Crystal & Space group & Case & Theory & Binding energy E_bind of the lowest momentum-direct exciton [eV] & Optical gap (lowest bright exciton) [eV] \\
\hline
ZnN6 & C2 & +2.4% biaxial strain in (010), no Poisson relaxation & HSE06+BSE & 2.723 & 4.121 \\